r²SCAN+rVV10 run on a-SiO2 slab with 4.1 surface OH per nm², tetrakis(ethylmethylamido)hafnium adsorbed on a full inhibitor layer of acetic acid (bound by AcOH + OH* → C2H3O2* + H2O; 3.4 per nm²), less one molecule per cell,, slab cell with a surface area of 1.45 nm² (remark: not checked against measurements; one patch of a glass that a learned potential made; the slab has a lower form) finished: molecular ΔE_ads (negative for binding) = -0.97 eV
r²SCAN-D4/SMD//B3LYP-D4 run on splitting of Ga(OH)F(H2O)-OGa(OH)2(H2O) (Ga2O3 model cluster) at the Ga–O bond by H2O2 (its O–O bond remaining unbroken) under aqueous conditions, 3 extra explicit H2O, [etchant] = 1 M, incoming ligand coordinates to the metal first (remark: this method missed its lab check; the metal has fewer neighbors than in many solids, so may react far more easily than its film; the metal may hold too few waters; ωB97M-V's barriers on metals are below measured ones; forms with a further bridge, which can be much lower, were left out) finished: Gibbs free energy barrier at 25 °C (largest rise from the reactants or any preceding minimum) = 43.3 kJ/mol, log₁₀(k_TST/s⁻¹) per bond (25 °C, [etchant] = 1 M) = 5.2
r²SCAN ΔSCF on r²SCAN+rVV10 geometries run on Ru(0001) with one fcc-bound H atom per top-layer Ru atom, C atom (in C5H9N2, which has no bond to the surface; bonded to H and 2 N) of reacted 1,3-dimethylimidazol-2-ylidene (turned into C5H9N2 (with H from the slab, with no bond to the surface)), adsorbate coverage of 0.99 per nm² (remark: its lab check passed, but had no case like this; other products may be lower; a charge-transfer final state, so the main line may lie higher) finished: Fermi-referenced C 1s XPS binding energy calibrated to a single measured peak = 286.98 eV
ωB97M-V//ωB97X-D3(BJ) run on gaseous P2, name: diphosphorus finished: ΔE for cation relaxation from the neutral equilibrium structure = -0.14 eV, energy of the optimised anion relative to the vertically formed anion = -0.14 eV
HSE06 run on β-Si3N4 in P63/m, interstitial O, in its lowest form at each charge (remark: a doubtful state; it may have changed its form; not checked against measurements) finished: formation energy at +2% (001) biaxial strain relative to the unstrained crystal, charge state -2, Fermi level at the valence band maximum = -586 meV
r²SCAN with HSE06 band edges + a hydrogenic model with r²SCAN's band mass run on ZnInGaO4 in R3m, Sn on Ga's site (remark: the host's gap may be too narrow; this method missed its lab check) finished: transition level ε(+/0) measured from the VBM = 3.00 eV, transition level ε(+/0) measured down from the CBM = 0.03 eV
r²SCAN+rVV10 run on Hf0.5Zr0.5O2 (Pca2₁), (001) layer biaxially strained by 0%, one Hf16Zr16O64 quasirandom cell, no configurational averaging (remark: not checked against measurements) finished: mean static relative permittivity at constant strain = 22.9, static dielectric constant perpendicular to the film plane at constant strain = 23.8, tr(ε_∞)/3 = 4.90, static dielectric constant along the long a axis at fixed strain = 20.0, ε_22^S (static) = 24.8, static relative permittivity ε_r along the polar c-axis at constant strain = 23.8
transition-state theory on r²SCAN+rVV10 (no better than guessing on published processes) run on Cu(111) (clean) vs. a-Ta2O5 (4.7 OH nm⁻²), initial uptake of (cyclopentadienyl)tris(dimethylamido)hafnium with no inhibitor, precursor gas at 10 Pa (remark: this method missed its lab check on sticking probabilities; first steps on ideal surfaces, not a film's selectivity; one patch of a glass that a learned potential made; the slab has a lower form; this approach missed its lab check on selectivity; uptake on Cu(111) may be too high; uptake on Ta2O5 may be too high) finished: log10 uptake rate on Cu(111) minus log10 uptake rate on Ta2O5 at 150 °C = 0.0, log10 uptake rate on Cu(111) minus log10 uptake rate on Ta2O5 at 250 °C = -0.1, log10 uptake rate on Cu(111) minus log10 uptake rate on Ta2O5 at 350 °C = -0.8